Simulation summary

When Ni3Fe4Pd2Co3 (space group P321) is calculated with EAM (force field), the volume is 12 Å³ per atom.